First-principles data

crystal; space group; theory; calculated Eg^dir [eV]
ordered Al0.5Ga0.5SbO4; P2, #3; HSE06; 3.723